Task: estimate the HSE result for Si_B–O_N in h-boron nitride (at the measured lattice, charge +1, spin 1/2, about Cs symmetry, nucleus: N with 3 B at 1.45 to 1.46 Å, 2.91 Å from the atom with the most spin).
Answer: ¹⁴N isotropic hyperfine coupling constant 17.0 MHz, dipolar hyperfine coupling T of ¹⁴N (A∥ = A_iso + 2T) 5.15 MHz, ¹⁴N NQCC 0.11 MHz, electric field gradient asymmetry parameter 0.16, N↑ − N↓ in the atom's Voronoi cell 0.103 electrons and integrated s spin density inside the atomic PAW sphere 0.007 electrons

Q: What does HSE give for the point defect Pt_Al in wurtzite aluminum nitride (charge +2, spin 1/2, about Cs symmetry, nucleus: N with 3 Al at 1.94 to 1.95 Å and 1 Pt at 1.97 Å, 1.97 Å from the atom with the most spin)?
A: The ¹⁴N isotropic hyperfine coupling constant is 1.06 MHz, the dipolar hyperfine coupling T of ¹⁴N (A∥ = A_iso + 2T) is 4.43 MHz, the ¹⁴N NQCC is 5.71 MHz, the electric field gradient asymmetry parameter is 0.14, the N↑ − N↓ in the atom's Voronoi cell is 0.074 electrons and the integrated s spin density inside the atomic PAW sphere is 0.001 electrons.